First-principles data

Crystal, Case, Method, Remark, Result
Pt_3 on hydroxylated α-Al2O3(0001) (15.3 bridging OH nm⁻²), "lowest-energy structure found, unreacted with the surface", rev-vdW-DF2, the same calculation in r2SCAN+rVV10 missed its lab check; the program warned about an electronic state, binding energy per atom against isolated adatoms (positive if bound) 1.24 eV; energy to detach one atom as an isolated adatom 2.09 eV; energy per atom relative to the bulk metal 2.63 eV; binding energy per atom against free atoms (positive if bound) 3.27 eV
Pd_6 on 2D hexagonal BN (monolayer), "lowest-energy structure found, unreacted with the surface", r²SCAN+rVV10, this method missed its lab check, binding energy per atom against isolated adatoms (positive if bound) 1.21 eV; energy to detach one atom as an isolated adatom 1.60 eV; binding energy per atom against free atoms (positive if bound) 2.50 eV; energy to split into adsorbed clusters of 4 and 2 atoms 2.52 eV; energy to split into adsorbed clusters of 3 and 3 atoms 3.57 eV
"copper cluster (4 atoms) on SiO2 (α-cristobalite, (101) surface, 4.9 Si-CH3 per nm²)", "lowest-energy structure found, unreacted with the surface", rev-vdW-DF2, the same calculation in r2SCAN+rVV10 missed its lab check, binding energy per atom against isolated adatoms (positive if bound) 1.52 eV; energy to detach one atom as an isolated adatom 2.28 eV; energy per atom relative to the bulk metal 1.83 eV; binding energy per atom against free atoms (positive if bound) 1.77 eV; energy to split into adsorbed clusters of 2 and 2 atoms 1.19 eV
Ti_6 cluster on the clean Ta-terminated θ-TaN(0001) surface, "lowest-energy structure found, unreacted with the surface", r²SCAN+rVV10, "this method missed its lab check; a larger cell may hold a lower, longer shape; the program warned about an electronic state; the slab's magnetism may be an artefact", binding energy per atom against isolated adatoms (positive if bound) -0.15 eV; energy to detach one atom as an isolated adatom -0.26 eV; energy per atom relative to the bulk metal -0.20 eV; binding energy per atom against free atoms (positive if bound) 5.08 eV; energy to split into adsorbed clusters of 4 and 2 atoms 0.18 eV; energy to split into adsorbed clusters of 3 and 3 atoms -0.38 eV
cluster of 4 Sb atoms on graphene, "lowest-energy structure found, unreacted with the surface", PBEsol, the same calculation in r2SCAN+rVV10 missed its lab check, binding energy per atom against isolated adatoms (positive if bound) 2.61 eV; energy to detach one atom as an isolated adatom 4.31 eV; binding energy per atom against free atoms (positive if bound) 2.65 eV; energy to split into adsorbed clusters of 2 and 2 atoms 3.42 eV
2-atom Ru cluster on the TiN(111) surface terminated with a monolayer of O substituting for the next N layer, "lowest-energy structure found, unreacted with the surface", RPBE, the same calculation in r2SCAN+rVV10 missed its lab check; rests on an intact structure that is metastable against reacting with the surface; its magnetic state differs between methods; an idealized termination, binding energy per atom against isolated adatoms (positive if bound) 0.13 eV; energy to detach one atom as an isolated adatom 0.25 eV; energy per atom relative to the bulk metal 3.74 eV; binding energy per atom against free atoms (positive if bound) 2.23 eV
3-atom W cluster on H-passivated Si(111) with one H per surface Si atom, "lowest energy found, reactions with the surface allowed", r²SCAN+rVV10, "this method missed its lab check; it reacts with the surface, and a lower structure may well be missing", binding energy per atom against isolated adatoms (positive if bound) 0.77 eV; energy per atom relative to the bulk metal 2.88 eV; binding energy per atom against free atoms (positive if bound) 5.47 eV
a 3-atom W cluster on bare AlN(10-10), "lowest form found, unreacted with the surface", PBEsol, the same calculation in r2SCAN+rVV10 missed its lab check, binding energy per atom against isolated adatoms (positive if bound) 2.03 eV; energy to detach one atom as an isolated adatom 2.85 eV; energy per atom relative to the bulk metal 3.15 eV; binding energy per atom against free atoms (positive if bound) 5.99 eV
supported Ti_3 cluster on 1L HfS2 (1T polytype), "lowest-energy structure found, unreacted with the surface", r²SCAN+rVV10, this method missed its lab check, binding energy per atom against isolated adatoms (positive if bound) -0.09 eV; energy to detach one atom as an isolated adatom 0.03 eV; energy per atom relative to the bulk metal 0.82 eV; binding energy per atom against free atoms (positive if bound) 4.06 eV
Sb cluster with 3 atoms on a free-standing MoS2 single layer containing V_S at one in 16 top S sites, "lowest-energy structure found, unreacted with the surface", rev-vdW-DF2, the same calculation in r2SCAN+rVV10 missed its lab check; each separated part has a vacancy of its own; a cluster changed between flat and heaped in this method; the flat form isn't level, binding energy per atom against isolated adatoms (positive if bound) -0.79 eV; energy to detach one atom as an isolated adatom -0.63 eV
W(110)-supported Mn3 cluster, "lowest-energy structure found, unreacted with the surface", RPBE, the same calculation in r2SCAN+rVV10 missed its lab check; its magnetic state differs between methods, binding energy per atom against isolated adatoms (positive if bound) 0.15 eV; energy to detach one atom as an isolated adatom 0.27 eV; binding energy per atom against free atoms (positive if bound) 3.20 eV
Mo_2 on clean β-Si3N4(0001), "lowest-energy structure found, unreacted with the surface", r²SCAN+rVV10, "this method missed its lab check; an atom lies within the surface; the surface is metastable, as it has a lower form", binding energy per atom against isolated adatoms (positive if bound) 0.07 eV; energy to detach one atom as an isolated adatom 0.14 eV; energy per atom relative to the bulk metal 0.81 eV; binding energy per atom against free atoms (positive if bound) 5.18 eV
"3-atom W cluster on Ru(0001), with a full layer of H in fcc hollows", "lowest energy found, reactions with the surface allowed", PBEsol, "the same calculation in r2SCAN+rVV10 missed its lab check; it reacts with the surface, and a lower structure may well be missing", binding energy per atom against isolated adatoms (positive if bound) 1.75 eV; energy per atom relative to the bulk metal 1.54 eV; binding energy per atom against free atoms (positive if bound) 7.61 eV
Ta(110)-supported Sn6 cluster, "lowest-energy structure found, unreacted with the surface", PBEsol, the same calculation in r2SCAN+rVV10 missed its lab check, binding energy per atom against isolated adatoms (positive if bound) 0.35 eV; energy to detach one atom as an isolated adatom 0.44 eV; energy to split into adsorbed clusters of 4 and 2 atoms 0.28 eV; energy to split into adsorbed clusters of 3 and 3 atoms 0.46 eV
Cu(100)-supported Ru3 cluster, "lowest-energy structure found, unreacted with the surface", PBEsol, the same calculation in r2SCAN+rVV10 missed its lab check, binding energy per atom against isolated adatoms (positive if bound) 1.00 eV; energy to detach one atom as an isolated adatom 1.38 eV; energy per atom relative to the bulk metal 2.25 eV; binding energy per atom against free atoms (positive if bound) 5.52 eV
Au_4 on clean β-Mo2N(001), "lowest-energy structure found, unreacted with the surface", r²SCAN+rVV10, this method missed its lab check; the slab's magnetism may be an artefact, binding energy per atom against isolated adatoms (positive if bound) -0.06 eV; energy to detach one atom as an isolated adatom 0.30 eV; energy per atom relative to the bulk metal -0.10 eV; binding energy per atom against free atoms (positive if bound) 3.92 eV; energy to split into adsorbed clusters of 2 and 2 atoms 3.26 eV